DFT results

formula  theory  remark  0 K bond dissociation energy [eV]
F atom loss from gaseous AsO2F to form AsO2  r²SCAN-D4//ωB97X-D3(BJ)  not checked against measurements  3.74